Computed values

| Crystal | Functional | Remark | Bond dissociation energy at 0 K [eV] |
|---|---|---|---|
| the gas-phase dissociation PbF3 → PbF2 + F | CCSD(T)//ωB97X-D3(BJ) | not checked against measurements | 1.32 |
| the gas-phase dissociation TiCp2 → TiCp + Cp | ωB97M-V//ωB97X-D3(BJ) | not checked against measurements; a ground state's spin is unsure | 4.87 |